Calculated properties

Ti5Sn3 (P6_3/mcm, #193), Be replacing Sn, 1 in every 12 substituted by r2SCAN => a-axis lattice constant 7.984 Å, unit cell dimension c 5.413 Å, average nearest-neighbor distance at the 11-coordinate dopant site 2.767 Å, change in average atomic volume -1.792 %